Task: estimate the TASK result for an O vacancy near the interface of Al-doped HfO2/SiO2 on Si(001) (0.5 Å into the amorphous SiO2 from interface 2, the first interface of SiO2 with HfO2) (remark: one site in one model; a metastable level in HSE06; includes a wider rearrangement of the stack; the same calculation in HSE06 missed its lab check).
Answer: Et − Ev (+2/+1), Si 0.67 eV